Formula  Case  Functional  Remark  Result
clean β-Ga2O3(010)  ordered monolayer of the amine C18H39N (R-NH2 → RNH2*, R = octadecyl), 4.37 × 10¹⁴ molecules/cm², 3 per cell  BEEF-vdW on rev-vdW-DF2 geometries  this kind of calculation missed its lab check; such changes were mostly too negative; includes a rearrangement of the surface  change in work function on coating (the step in the vacuum level, with no band bending) -2.46 eV
rock-salt MgO  Ga dopant on a Mg site neighboring a N dopant on an O site, charge -1, spin 1/2, about C4v symmetry, nucleus: Mg with 6 O at 1.97 to 2.12 Å, 4.46 Å from the atom with the most spin  r2SCAN on HSE06 geometries  this charge is never the stable one; the isotropic part lacks core polarization  isotropic ²⁵Mg hyperfine coupling a -9.89 MHz; axial ²⁵Mg hyperfine coupling b (A∥ = a + 2b) -0.43 MHz